Calculated properties

An F atom (bonded to C, and to Al of the surface) of intact adsorbed CF3COOH on bare α-Al2O3(0001) (coverage 0.73 per nm²) was studied in r²SCAN+rVV10 (remark: at best metastable, as a reacted form is lower; a bond of the surface opens), where its length of the F–C bond equals 1.49 angstrom, its length of the F-Al bond to the substrate equals 1.90 angstrom and its height relative to the topmost heavy atom of the surface before adsorption equals 2.1 angstrom.
Within r²SCAN+rVV10, an F atom (in C5HF6O2; bonded to C; one of 6 alike) of reacted hexafluoroacetylacetone (enol) (split into C5HF6O2 (on Si) and H (on O)) on dried a-SiO2 slab with a free OH coverage of 1.4 nm⁻² and strained Si exposed at the surface (0.69 nm⁻² coverage) (remark: one small patch, and a learned potential made the glass; the surface is metastable, as it has a lower form; other products may be lower) is found to have a length of the F–C bond of 1.34 angstrom and a height relative to the topmost heavy atom of the surface before adsorption of 2.1 angstrom.
Within r²SCAN+rVV10, an F atom (bonded to C; one of 3 alike) of intact adsorbed CF3COOH on clean Ru(0001) (0.99 nm⁻² coverage) is found to have a length of the F–C bond of 1.34 angstrom and a height relative to the topmost heavy atom of the surface before adsorption of 3.2 angstrom.
A F–F defect pair (F_i–F_i) in 4H-SiC (4H, q = 0, C1 defect symmetry) was studied in RPBE at r²SCAN's lattice, where its length of the defect's F-C bond equals 1.591 angstrom and its mean F–Si bond length (2 bonds, defect F atom nearest to Si) equals 1.866 angstrom.
An F atom (bonded to C, and to Hf of the surface; one of 2 alike) of intact adsorbed octafluorocyclobutane on hydroxyl-covered monoclinic HfO2(-111) with OH densities of 2.3 nm⁻² (terminal) and 2.3 nm⁻² (bridging) (0.76 nm⁻² coverage) was studied in r²SCAN+rVV10, where its length of the F–C bond equals 1.34 angstrom, its length of the F-Hf bond to the substrate equals 2.70 angstrom and its height relative to the topmost heavy atom of the surface before adsorption equals 0.7 angstrom.